First-principles data

Task: estimate the ωB97M-V/C-PCM//B3LYP-D4 with no outer waters result for the reaction [Ru(OH)₄(H₂O)₂] + C₂H₅NO₂ ⇌ [Ru(C₂H₄NO₂)(OH)₃(H₂O)] + 2 H₂O in aqueous solution (ligand, in any protonation state: glycinate) (remark: not checked against measurements, and ωB97M-V/SMD's mean absolute error on binding constants is 9.3 log units).
Answer: log K value for the reaction at 25 °C 15.2

Task: estimate the r2SCAN-D4/SMD//B3LYP-D4 with 12 explicit outer waters result for the aqueous equilibrium [WO3(OH)]⁻ + C7H6O3 ⇌ [WO2(C7H4O3)(OH)(H2O)]⁻ (ligand, in any protonation state: salicylate) (remark: not checked against measurements, and ωB97M-V/SMD's mean absolute error on binding constants is 2.5 log units).
Answer: log K value for the reaction at 25 °C 4.1

Task: estimate the DLPNO-CCSD(T)/CBS//B3LYP-D4 plus ωB97M-V/SMD solvation with no outer waters result for ligand exchange between [Hf(OH)₆]²⁻ and C₂H₆O₂ in water (yielding [Hf(C₂H₅O₂)(OH)₅]²⁻ + H₂O) (ligand, in any protonation state: ethylene glycol) (remark: not checked against measurements, and ωB97M-V/SMD's mean absolute error on binding constants is 9.3 log units).
Answer: log K value for the reaction at 25 °C 0.7

Task: estimate the PBE0-D3(BJ)/SMD//B3LYP-D4 with no outer waters result for the reaction of [RuO(OH)₄] with C₂H₅NO₂ in water to give [RuO₃(C₂H₅NO₂)(H₂O)] and H₂O (ligand, in any protonation state: glycinate) (remark: not checked against measurements, and ωB97M-V/SMD's mean absolute error on binding constants is 9.3 log units).
Answer: log K value for the reaction at 25 °C 1.3